Computed values

Task: estimate the r2SCAN+rVV10 result for Cl3 H2 N1 Zn2 [C2].
Answer: formation energy -1.0 eV per atom

Q: What does r2SCAN meta-GGA give for Ca1 Ga3 Pd1 [Cmcm]?
A: The formation energy is -0.7 eV per atom.

Q: What does r2SCAN meta-GGA give for B4 Mo2 Ti1 [Immm]?
A: The formation energy is -0.8 eV per atom.

Task: estimate the HSE06 hybrid DFT result for Ca1 Cu1 Sb1 [P63/mmc].
Answer: formation energy -0.8 eV per atom